Computed values

Within DFT-PBEsol, Fe1 Ni1 Pd1 Pt1 (No. 47) is found to have a cell volume per atom of 13 Å^3/atom.